Cu(Mg) in rhombohedral MnLa2MgO6 (space group R-3, #148) (1 in every 4 substituted) was studied in LDA (remark: doubtful), where its total spin moment m_s of the cell equals 11 μ_B and its largest atomic spin magnetic moment equals 2.863 μ_B. Ir(Ag) in chalcopyrite GaAgSe2 (1 in every 8 substituted) was studied in LDA (remark: doubtful: the moment doesn't fit the electron count, so bands are partly filled on this k-mesh), where its total spin moment m_s of the cell equals 0.904 μ_B and its largest atomic spin magnetic moment equals 0.447 μ_B. S(I) (next to 3 K, 2 Na and 1 Tl) in monoclinic TlNaK2I4 (space group P2/m, #10) (1 in every 16 substituted) was studied in r²SCAN, where its total spin moment m_s of the cell equals 1 μ_B and its largest atomic spin magnetic moment equals 0.347 μ_B. Within MGGAC, Ru(In) in cubic In2Au (space group Fm-3m, #225) (dopant: Ru, 12.5%) (remark: doubtful) is found to have a total spin moment m_s of the cell of 1.95 μ_B. Within r²SCAN, Ni(Sc) (site 1 of 2) in rhombohedral ScY3O6 (space group R-3, #148) (1 in every 4 substituted) (remark: doubtful) is found to have a total spin moment m_s of the cell of 3 μ_B and a largest atomic spin magnetic moment of 2.061 μ_B. Within HSE06, Zn substituting for Cu in CuAlSe2 (space group P42/m) (1 in 8) is found to have a total spin moment m_s of the cell of 1 μ_B and a largest atomic spin magnetic moment of 0.298 μ_B. Within PBEsol+SOC, N substituting for O in Ba2UNiO6 (space group Fm-3m) (1 in 18) is found to have a total spin moment m_s of the cell of 5.011 μ_B, a largest atomic spin magnetic moment of 1.443 μ_B and a largest absolute orbital contribution to an atom's magnetic moment of 0.194 μ_B. Within r2SCAN+D3(BJ), substitutional vanadium on the Ge site in tetragonal GeS2 (space group P4_2/nmc, #137) (1 in every 8 substituted) is found to have a total spin moment m_s of the cell of 1 μ_B and a largest atomic spin magnetic moment of 0.953 μ_B. Ta substituting for La in LiLa2FeO6 (space group R-3) (1 in 8) was studied in HLE16 (remark: not the ground state), where its total spin moment m_s of the cell equals 14 μ_B and its largest atomic spin magnetic moment equals 3.241 μ_B. N substituting for O (site 4 of 6) in In2CrMnO6 (space group P1) (1 in 18) was studied in MS-PBEl, where its total spin moment m_s of the cell equals 20 μ_B and its largest atomic spin magnetic moment equals 3.714 μ_B. Sr substituting for K (next to 6 Cl) in K5AuCl4 (space group C2/m) (1 in 25) was studied in PBEsol (remark: doubtful), where its total spin moment m_s of the cell equals 0.500 μ_B and its largest atomic spin magnetic moment equals 0.016 μ_B. Within PBEsol, neutral V(Sb) in cubic RhScLiSb (space group F-43m, #216) (cell size N_atoms = 64) (remark: doubtful: the moment doesn't fit the electron count, so bands are partly filled on this k-mesh) is found to have a total spin moment m_s of the cell of 1.23 μ_B and a largest atomic spin magnetic moment of 0.047 μ_B. Within LDA, Cr(Mn) in triclinic MnKCl3 (space group P-1, #2) (1 in every 6 substituted) is found to have a total spin moment m_s of the cell of 1 μ_B and a largest atomic spin magnetic moment of 4.698 μ_B. Within N12, neutral V(P) (site 2 of 2) in triclinic Cd2P2O7 (space group P-1, #2) (cell size N_atoms = 44) is found to have a total spin moment m_s of the cell of 2.999 μ_B and a largest atomic spin magnetic moment of 0.854 μ_B. Within LDA, As(O) (site 1 of 3) in brownmillerite-type Al2Ca2O5 (dopant: As, 10%) is found to have a total spin moment m_s of the cell of 1 μ_B and a largest atomic spin magnetic moment of 0.297 μ_B. Mo(Nb) in monoclinic NbOI3 (space group C2, #5) (1 in every 6 substituted) was studied in PBEsol, where its total spin moment m_s of the cell equals 1 μ_B and its largest atomic spin magnetic moment equals 0.826 μ_B. Within LDA, Cl(S) (next to 3 Ti) in trigonal TiHf2S4Se2 (space group P-3m1, #164) (dopant: Cl, 25%) is found to have a total spin moment m_s of the cell of 0.920 μ_B and a largest atomic spin magnetic moment of 0.643 μ_B. Within r2SCAN+rVV10, a neutral N vacancy in AlB3N4 (space group P-43m) (64-atom cell) is found to have a total spin moment m_s of the cell of 1 μ_B and a largest atomic spin magnetic moment of 0.140 μ_B. Neutral Ir(Co) in hexagonal Co3Ir3W2 (space group P-6m2, #187) (cell size N_atoms = 24) was studied in BEEF-vdW (remark: doubtful), where its total spin moment m_s of the cell equals 4.682 μ_B. Cl(Se) in tetragonal AlNaSe2 (space group I-42d, #122) (1 in every 16 substituted) was studied in r²SCAN, where its total spin moment m_s of the cell equals 1 μ_B and its largest atomic spin magnetic moment equals 0.149 μ_B. Within GAM, O(F) (site 3 of 3) in orthorhombic Sn2BaF5I (space group Pmma, #51) (1 in every 20 substituted) (remark: doubtful: the moment doesn't fit the electron count, so bands are partly filled on this k-mesh) is found to have a total spin moment m_s of the cell of 0.666 μ_B and a largest atomic spin magnetic moment of 0.196 μ_B. Cu(Mo) in trigonal Mo2ZrO8 (space group P-3m1, #164) (dopant: Cu, 25%) was studied in MVS, where its total spin moment m_s of the cell equals 5.005 μ_B and its largest atomic spin magnetic moment equals 1.190 μ_B. A neutral K vacancy (site 1 of 2) in K2NaInI4 (space group P2/m) (32-atom cell) was studied in LDA, where its total spin moment m_s of the cell equals 0.996 μ_B and its largest atomic spin magnetic moment equals 0.365 μ_B. Within SOGGA, a neutral Zn vacancy in ScZnRhO4 (space group Imma) (28-atom cell) (remark: doubtful: the moment doesn't fit the electron count, so bands are partly filled on this k-mesh) is found to have a total spin moment m_s of the cell of 1.5 μ_B and a largest atomic spin magnetic moment of 0.297 μ_B.